formula & system & functional & remark & binding energy (positive if bound) relative to interstitial F 6.3 Å into the amorphous InGaZnO$_4$, Fermi level at the VBM of amorphous InGaZnO$_4$ [eV] & binding energy (positive if bound) relative to interstitial F 6.3 Å into the amorphous InGaZnO$_4$, Fermi level at mid-gap of amorphous InGaZnO$_4$ [eV] \\
\hline
O vacancy with added F near the amorphous Al$_2$O$_3$/amorphous InGaZnO$_4$ interface & depth in a-InGaZnO$_4$ = 1.5 Å, relative to interface 1 & HSE06 & one site in one model; a nearby site is lower; a lower state of another sort isn't counted; a lower structure may be missing; not checked against measurements & -0.67 & 1.95 \\